First-principles data

We ran PBEsol on CoCu in P-6m2 (+1.5% biaxial strain in the (10-10) plane) and found that its net magnetic moment is 0.78 μB per atom.
When trigonal WMoCSi in No. 156 (ε_biax = +2% in the (0001) plane) is calculated with PBE, the density of states within about 0.2 eV of the Fermi level is 0.348 states/eV per atom, the mean Fermi velocity is 4.194 10⁵ m/s, the energy relative to the unstrained cell is 13.91 meV/atom and the mean in-plane stress, positive in tension is 8.473 GPa.
We ran GW (G₀W₀@PBE) on tetragonal HfO₂ and found that its calculated band gap is 6.35 eV. Experimentally, HfO2 (amorphous) has a band gap of 5.7 eV (electron energy loss spectroscopy).
When a nanosheet of GeSc₂Se₄ is calculated with r2SCAN+rVV10 (remark: doubtful), the ionization potential is 5.26 eV.
When orthorhombic ordered Ta₀.₅Nb₀.₅N in No. 25 is calculated with LDA, the density of states within about 0.2 eV of the Fermi level is 0.087 states/eV per atom.
When trigonal Ga₂NBr in No. 156 is calculated with rVV10, the density is 4.564 g/cm³, the mean distance to the nearest neighbour is 2.319 Å, the lattice constant a is 3.343 Å, the lattice constant c is 35.09 Å and the mean distance from the Br site to its first shell of neighbours is 3.146 Å.
We ran PET-OMAD-S (machine-learned potential) on hexagonal Mn₃Ir in No. 194 and found that its volume is 11.2 Å³ per atom.
When orthorhombic Lu₂Mn₂Ga₂O₉ in No. 55 is calculated with PBE+U, the volume is 13.0 Å³ per atom.